{"formula": "monolayer of WSe2", "case": "one impact of a neutral 35 eV Ar atom, incident along the normal, aimed at a point 0.1 Å from the middle of the widest gap between the top atoms, on a line that passes 1.81 Å from Se at the top and 1.94 Å from Se at the top, slab at 0 K", "xc": "PBEsol molecular dynamics", "remark": "not checked against measurements; one trajectory, not a mean", "greatest recoil energy of any of the slab's atoms [eV]": 2.66}